Calculated properties

We ran DFT (PBEsol) on orthorhombic Al<sub>4</sub>P<sub>2</sub>AsSb (#25) and found that its ΔE<sub>f</sub> is -0.38 eV/atom.
When monoclinic intermetallic Fe<sub>4</sub>Pt<sub>4</sub>AlGa (#10) is calculated with MACE-MPA-0 (machine-learned potential), the ΔE<sub>f</sub> is -0.39 eV/atom.
When hexagonal intermetallic Ag<sub>5</sub>Sn (#189) is calculated with DFT (PBEsol), the ΔE<sub>f</sub> is -0.03 eV/atom.
We ran DFT (PBEsol) on tetragonal FrCdI<sub>2</sub>Cl (#123) and found that its ΔE<sub>f</sub> is -1.21 eV/atom.
When tetragonal Ca<sub>4</sub>Cu<sub>4</sub>Sb<sub>3</sub>As (#107) is calculated with hybrid DFT (HSE06), the ΔE<sub>f</sub> is -0.79 eV/atom.
When triclinic Hf<sub>2</sub>Ti<sub>2</sub>Se<sub>3</sub>S<sub>5</sub> (#1) is calculated with rVV10, the ΔE<sub>f</sub> is -1.41 eV/atom.
We ran DFT (r2SCAN) on orthorhombic Ti<sub>3</sub>MoC<sub>3</sub>N (#38) and found that its ΔE<sub>f</sub> is -1.04 eV/atom.
When rhombohedral LiNi<sub>2</sub>IO<sub>6</sub> (#146) is calculated with r2SCAN+rVV10, the ΔE<sub>f</sub> is -1.11 eV/atom.
When rhombohedral potassium sodium antimonide (KNa<sub>2</sub>Sb) (#160) is calculated with OFR2, the ΔE<sub>f</sub> is -0.45 eV/atom.
When NbMo7C4 (P3m1) is calculated with DFT (r2SCAN), the ΔE<sub>f</sub> is -0.19 eV/atom.
When hexagonal vanadium gallium carbide (V<sub>3</sub>GaC<sub>2</sub>) (#194) is calculated with vdW-DF-cx (remark: doubtful: it includes the strain energy of another functional's geometry), the ΔE<sub>f</sub> is -0.62 eV/atom.
When trigonal Ga<sub>3</sub>Al<sub>3</sub>As<sub>2</sub>Sb<sub>4</sub> (#156) is calculated with LAK (remark: doubtful: it includes the strain energy of another functional's geometry), the ΔE<sub>f</sub> is -0.27 eV/atom.